Computed values

## LuCu$_2$GeP (I4mm)
DFT (r2SCAN) results
E$_{form}$: -0.52 eV per atom

## Hg$_4$ZnTe$_5$ (R$\bar{3}$m)
OFR2 results
remark: doubtful: it includes the strain energy of another functional's geometry
E$_{form}$: -0.08 eV per atom